First-principles data

r2SCAN+SOC predicts that Nb6C3N2 [C2/m] has a N(E) within ~0.4 eV of EF of 0.382 states/eV per atom.